InGaZnO4 [P2/m], O-site P (PO), Ga and Zn ordered in rows, charge 0, spin 1/2, on the O site with 2 Ga and 2 Zn at a mean 2.03 Å, about Cs symmetry, nucleus: P with 2 Ga at 2.21 Å and 2 Zn at 2.22 to 2.42 Å, part of the defect and with the most spin; PBEsol on HSE06 geometries (remark: this charge is never the stable one); net spin on the atom (in its Voronoi cell) 0.488 electrons
Si, Au in an interstitial position (Au_i), charge 0, spin 1/2, about Td symmetry, nucleus: Au with 10 Si at 2.49 to 2.79 Å, part of the defect and with the most spin; HSE06 (remark: this charge is never the stable one; probably depends on the cell's size); net spin on the atom (in its Voronoi cell) 0.126 electrons; net s spin on the atom (in its PAW sphere) 0.115 electrons; net p spin on the atom (in its PAW sphere) 0.002 electrons
sinoite (Si2N2O), defect pair of a vacant N site and H in an interstitial position (Va_N–H_i), charge +1, spin 1/2, about C1 symmetry, nucleus: Si with 1 O at 1.60 Å and 2 N at 1.69 to 1.71 Å, with the most spin; r2SCAN on HSE06 geometries (remark: this charge is never the stable one); net spin on the atom (in its Voronoi cell) 0.258 electrons
anatase TiO2, Ti-site Fe (FeTi), charge -1, spin 5/2, about D2d symmetry, nucleus: Ti with 6 O at 1.87 to 1.99 Å, 3.75 Å from the atom with the most spin, mean of 4 alike; HSE06; net spin on the atom (in its Voronoi cell) 0.021 electrons; net s spin on the atom (in its PAW sphere) 0.001 electrons; net p spin on the atom (in its PAW sphere) 0.002 electrons; net d spin on the atom (in its PAW sphere) 0.022 electrons
GaP, defect pair of a vacant Ga site and a vacant P site (VGa–VP), charge +2, spin 1, about Cs symmetry, nucleus: P with 4 Ga at 2.36 to 2.38 Å, 6.61 Å from the atom with the most spin, mean of 2 alike; DD-PBE0 on HSE06 geometries; net spin on the atom (in its Voronoi cell) 0.042 electrons
alpha-Al2O3 [R-3c], Al-site In (InAl), charge +1, spin 1/2, about C1 symmetry, nucleus: Al with 6 O at 1.85 to 1.97 Å, 3.33 Å from the atom with the most spin; PBEsol on HSE06 geometries; net spin on the atom (in its Voronoi cell) 0.000 electrons
beta-Si3N4, defect pair of Si-site C and a vacant N site (CSi–VN), charge -2, spin 1/2, on the N site with 3 Si at a mean 1.74 Å, about C1 symmetry, nucleus: Si with 3 N at 1.80 to 2.03 Å and 1 C at 1.97 Å, 1.97 Å from the atom with the most spin; PBEsol on HSE06 geometries; net spin on the atom (in its Voronoi cell) 0.026 electrons
monoclinic HfO2, Cu in an interstitial position (Cu_i), charge +2, spin 1/2, about Ci symmetry, nucleus: Hf with 7 O at 2.04 to 2.23 Å and 1 Cu at 2.55 Å, 2.55 Å from the atom with the most spin, mean of 2 alike; HSE06; net spin on the atom (in its Voronoi cell) -0.005 electrons; net d spin on the atom (in its PAW sphere) -0.004 electrons
alpha-quartz SiO2 [P3221], vacancy of Si next to interstitial H, charge -2, spin 1/2, about C1 symmetry, nucleus: Si with 4 O at 1.58 to 1.64 Å, 3.71 Å from the atom with the most spin; PBEsol on HSE06 geometries; net spin on the atom (in its Voronoi cell) 0.009 electrons
4H-SiC [P63mc], defect pair of C-site B and C-site B (BC–BC), 4H polytype, charge -1, spin 1/2, on the quasi-cubic site of C and the quasi-cubic site of C, about Cs symmetry, nucleus: C with 4 Si at 1.88 to 1.91 Å, 3.1 Å from the atom with the most spin, mean of 2 alike; r2SCAN on HSE06 geometries; net spin on the atom (in its Voronoi cell) 0.048 electrons
AlN, N-on-Al antisite defect (NAl), charge +1, spin 1/2, about Cs symmetry, nucleus: Al with 4 N at 1.86 to 2.11 Å, 3.12 Å from the atom with the most spin; HSE06; net spin on the atom (in its Voronoi cell) 0.016 electrons; net s spin on the atom (in its PAW sphere) 0.003 electrons; net p spin on the atom (in its PAW sphere) 0.006 electrons; net d spin on the atom (in its PAW sphere) 0.002 electrons
zinc-blende SiGe, defect pair of Si-site C and a vacant Si site (CSi–VSi), an ordered alloy, charge +1, spin 1/2, about Cs symmetry, nucleus: Si with 4 Ge at 2.40 to 2.41 Å, 6.12 Å from the atom with the most spin, mean of 2 alike; PBEsol on HSE06 geometries (remark: sensitive to the k-mesh); net spin on the atom (in its Voronoi cell) 0.011 electrons
rutile SnO2 [P42/mnm], N on O's site next to a vacancy of O, charge +2, spin 1/2, about C2v symmetry, nucleus: Sn with 5 O at 2.03 to 2.06 Å and 1 N at 2.25 Å, 2.25 Å from the atom with the most spin; PBEsol on HSE06 geometries; net spin on the atom (in its Voronoi cell) -0.004 electrons
HfZrO4 [Pc], defect pair of Hf-site Al and a vacant O site (AlHf–VO), polar orthorhombic phase, Hf and Zr in alternate (001) planes, charge 0, spin 1/2, on the O site with 2 Hf and 2 Zr at a mean 2.19 Å, about C1 symmetry, nucleus: Hf with 7 O at 2.07 to 2.25 Å, 3.77 Å from the atom with the most spin; DD-PBE0 on HSE06 geometries; net spin on the atom (in its Voronoi cell) 0.004 electrons
GaN, vacant Ga site (VGa), charge -1, spin 1, about Cs symmetry, nucleus: Ga with 4 N at 1.92 to 1.95 Å, 1.93 Å from the atom with the most spin, mean of 2 alike; HSE06; net spin on the atom (in its Voronoi cell) -0.002 electrons; net s spin on the atom (in its PAW sphere) -0.005 electrons; net p spin on the atom (in its PAW sphere) -0.011 electrons; net d spin on the atom (in its PAW sphere) 0.010 electrons
ZnO, defect pair of O-site F and a vacant Zn site (FO–VZn), charge 0, spin 1/2, about C1 symmetry, nucleus: F with 3 Zn at 2.04 to 2.06 Å, part of the defect, 3.65 Å from the atom with the most spin; PBEsol on HSE06 geometries; net spin on the atom (in its Voronoi cell) 0.000 electrons